Simulation summary

| Crystal | Space group | Case | Theory | κC/(κP + κC) at 300 K (phonon BTE, ML potential) [%] | Four-phonon scattering rate normalized to the total rate for heat-carrying phonons at 300 K (BTE with MLP force constants) [%] | κ-weighted median phonon MFP (MLIP, BTE, 300 K) [nm] |
|---|---|---|---|---|---|---|
| YbCl₂ (ytterbium(II) chloride) | Pnnm, no. 58 | temperature: 300 | Boltzmann equation in PET-OMat, on a structure that the potential relaxed and DFT didn't | 8 | 20 | 9.5 |
| LuAlO₃ (LuAP) | Pnma, no. 62 | temperature: 300 | Boltzmann equation in PET-MAD, on a structure that the potential relaxed and DFT didn't | 6 | 4 | 56.0 |
| Ba₂P₇Br | P2₁/m, no. 11 | temperature: 300 | Boltzmann equation in PET-MAD, on a structure that the potential relaxed and DFT didn't | 20 | 17 | 9.0 |
| ZrPbSe₃ | Pnma, no. 62 | temperature: 300 | Boltzmann equation in PET-MAD, on a structure that the potential relaxed and DFT didn't | 40 | 16 | 1.9 |
| Rh₂BeO₄ | Fd3̄m, no. 227 | temperature: 300 | Boltzmann equation in PET-MAD, on a structure that the potential relaxed and DFT didn't | 2 | 2 | 58.7 |
| IrKS₂ | R3̄m, no. 166 | temperature: 300 | Boltzmann equation in PET-MAD, on a structure that the potential relaxed and DFT didn't | 0.0 | 18 | 74.9 |
| ScSbO₃ | Pnma, no. 62 | temperature: 300 | Boltzmann equation in PET-MAD, on a structure that the potential relaxed and DFT didn't | 8 | 4 | 24.4 |
| Al₂ScLuO₆ | P2₁/m, no. 11 | temperature: 300 | Boltzmann equation in PET-MAD, on a structure that the potential relaxed and DFT didn't | 8 | 2 | 42.1 |